Computed values

substrate-free Hf0.5Zr0.5O2 film with a thickness of 6 cation layers, cut parallel to the (100) plane of the polar Pca21 crystal, polar c axis, layer-by-layer Hf/Zr ordering, 2 adsorbed NH3 per face per 26 Å² surface unit cell; r2SCAN on r2SCAN+rVV10 geometries (remark: not checked against measurements; sensitive to the arrangement of H); vacuum level at the polarization's positive face minus that at its negative face: -0.71 eV
substrate-free HfO2 film with a thickness of 5 cation layers, cut parallel to the (111) plane of the polar Pca21 crystal, top and bottom surfaces each with 4 NH replacing oxygen per 45 Å² cell, polar direction c; LDA on r2SCAN+rVV10 geometries (remark: not checked against measurements; sensitive to the arrangement of H); vacuum level at the polarization's positive face minus that at its negative face: -1.47 eV
substrate-free ZrO2 film with a thickness of 6 cation layers, cut parallel to the (001) plane of the polar Pca21 crystal, polarization along c, per 27 Å² cell: 1 H2O on each side, 1 H⁺ removed from the positive side and added to the negative side; r2SCAN on r2SCAN+rVV10 geometries (remark: not checked against measurements; sensitive to the arrangement of H); vacuum level at the polarization's positive face minus that at its negative face: 0.95 eV